Simulation summary

When rhombohedral Mn1 Pt2 Sn4 in R-3m, rhombohedral is calculated with DFT (PBEsol), the near-Fermi-level density of states (DOS, window half-width ≈ 0.4 eV) is 0.417 states/eV per atom, the spin polarization around the Fermi energy is -15.57 % and the largest local spin magnetic moment μ_spin is 3.402 μ_B.
We ran DFT (PBEsol) on a neutral Ni-on-In antisite (NiIn) (9-fold site) in trigonal In5 La3 Ni1 in P31m, trigonal (27-atom supercell) and found that its near-Fermi-level density of states (DOS, window half-width ≈ 0.4 eV) is 0.641 states/eV per atom.
When a neutral C vacancy (VC) in tetragonal C1 Fe2 Ga2 Y1 in P4/mmm, tetragonal (24-atom supercell) is calculated with DFT (PBEsol), the near-Fermi-level density of states (DOS, window half-width ≈ 0.4 eV) is 0.702 states/eV per atom, the spin polarization around the Fermi energy is -7.90 %, the net spin magnetisation per cell is 1.032 μ_B and the largest local spin magnetic moment μ_spin is 0.232 μ_B.
When a neutral vanadium vacancy (Vac_V) (10-fold site) in monoclinic Si8 Ti1 V2 W1 in P2, monoclinic (36-atom supercell) is calculated with r2SCAN meta-GGA, the near-Fermi-level density of states (DOS, window half-width ≈ 0.4 eV) is 0.359 states/eV per atom.
We ran HSE06+D3(BJ) on a neutral Se vacancy (site 2 of 4) in WVS2Se2 in P3m1 (36-atom cell) and found that its near-Fermi-level density of states (DOS, window half-width ≈ 0.4 eV) is 0.065 states/eV per atom, its spin polarization around the Fermi energy is 34.05 %, its net spin magnetisation per cell is 6.066 μ_B and its largest local spin magnetic moment μ_spin is 1.138 μ_B.
We ran r2SCAN meta-GGA on a neutral Zn vacancy (VZn) in rhombohedral Cu1 La1 Pd1 Zn1 in R3m, rhombohedral (32-atom supercell) and found that its near-Fermi-level density of states (DOS, window half-width ≈ 0.4 eV) is 0.549 states/eV per atom.
We ran r2SCAN meta-GGA on a Mn-on-Fe substitution (MnFe) in cubic Fe4 Hf1 Zr1 in F-43m, cubic (sublattice concentration 1/16) and found that its near-Fermi-level density of states (DOS, window half-width ≈ 0.4 eV) is 0.510 states/eV per atom, its spin polarization around the Fermi energy is 2.13 %, its net spin magnetisation per cell is 28.84 μ_B and its largest local spin magnetic moment μ_spin is 2.841 μ_B.
We ran DFT (PBEsol) on a Ni-on-Cu substitution (NiCu) in cubic Al1 Co1 Cu1 in F-43m, cubic (sublattice concentration 1/16) and found that its near-Fermi-level density of states (DOS, window half-width ≈ 0.4 eV) is 1.104 states/eV per atom, its spin polarization around the Fermi energy is -20.05 %, its net spin magnetisation per cell is 4.401 μ_B and its largest local spin magnetic moment μ_spin is 0.840 μ_B.
When a neutral Si-on-Au antisite (SiAu) in tetragonal Au1 Ba1 In2 Si1 in I4mm, tetragonal (25-atom supercell) is calculated with r2SCAN+SOC, the near-Fermi-level density of states (DOS, window half-width ≈ 0.4 eV) is 0.305 states/eV per atom.
When trigonal O6 Ru1 Te1 Tl1 in P312, trigonal is calculated with DFT (PBEsol), the near-Fermi-level density of states (DOS, window half-width ≈ 0.4 eV) is 0.427 states/eV per atom, the spin polarization around the Fermi energy is -19.40 % and the largest local spin magnetic moment μ_spin is 0.854 μ_B.
We ran DFT-LDA on trigonal Ir1 Ni2 Sb6 in P-31m, trigonal and found that its near-Fermi-level density of states (DOS, window half-width ≈ 0.4 eV) is 0.356 states/eV per atom.
When a two-dimensional crystal of Ag2 Br6 Mo1 is calculated with r2SCAN meta-GGA, the near-Fermi-level density of states (DOS, window half-width ≈ 0.4 eV) is 0.608 states/eV per atom, the spin polarization around the Fermi energy is 59.00 % and the largest local spin magnetic moment μ_spin is 1.954 μ_B.
We ran HSE06 hybrid DFT on tetragonal In1 Ni2 O4 in I4_1/amd, tetragonal (remark: doubtful: the cells may be in different spin or electronic states, so their differences needn't come from the stated change) and found that its near-Fermi-level density of states (DOS, window half-width ≈ 0.4 eV) is 0.183 states/eV per atom.
When a neutral Ga vacancy (VGa) in orthorhombic C1 Ga1 Ti3 in Cmmm, orthorhombic (30-atom supercell) is calculated with HSE06 hybrid DFT, the near-Fermi-level density of states (DOS, window half-width ≈ 0.4 eV) is 0.504 states/eV per atom.
When tetragonal Au1 Nb2 in P4/nmm, tetragonal is calculated with DFT (PBEsol), the near-Fermi-level density of states (DOS, window half-width ≈ 0.4 eV) is 0.815 states/eV per atom.
When hexagonal Au6 Ba1 Ga4 Sr1 in P6/mmm, hexagonal is calculated with r2SCAN+D4 (remark: doubtful), the near-Fermi-level density of states (DOS, window half-width ≈ 0.4 eV) is 0.441 states/eV per atom.
We ran SG4 on a neutral Cu self-interstitial (Cu_i) in orthorhombic Cu1 Ir1 Ni1 S4 in Imma, orthorhombic (28-atom supercell) and found that its near-Fermi-level density of states (DOS, window half-width ≈ 0.4 eV) is 0.482 states/eV per atom.
We ran r2SCAN+rVV10 on BaCa4Pd5 in P4/mmm and found that its near-Fermi-level density of states (DOS, window half-width ≈ 0.4 eV) is 0.334 states/eV per atom.
When a neutral Ca-on-Al antisite (CaAl) (next to 6 Al and 4 Ni) in orthorhombic Al7 Ca1 Ni5 in Imm2, orthorhombic (26-atom supercell) is calculated with HSE03, the near-Fermi-level density of states (DOS, window half-width ≈ 0.4 eV) is 0.377 states/eV per atom.
When Cd substituting for Au in Ba2LaAu in P4mm (1 in 8) is calculated with r2SCAN meta-GGA, the near-Fermi-level density of states (DOS, window half-width ≈ 0.4 eV) is 1.209 states/eV per atom.
We ran DFT-LDA on B substituting for O in Ti6CO2 in P-31m (1 in 6) and found that its near-Fermi-level density of states (DOS, window half-width ≈ 0.4 eV) is 0.866 states/eV per atom.
When cubic In1 Ni4 Y1 in F-43m, cubic is calculated with MGGAC, the near-Fermi-level density of states (DOS, window half-width ≈ 0.4 eV) is 0.719 states/eV per atom.
When Sr substituting for Ba in BaRh2Zn2 in I4/mmm (1 in 5) is calculated with BEEF-vdW, the near-Fermi-level density of states (DOS, window half-width ≈ 0.4 eV) is 0.534 states/eV per atom.
We ran DFT (PBEsol) on an Al-on-Ga substitution (AlGa) in tetragonal Ga2 Mg1 Sr1 Zn1 in I-4m2, tetragonal (10% Al-doped) and found that its near-Fermi-level density of states (DOS, window half-width ≈ 0.4 eV) is 0.421 states/eV per atom.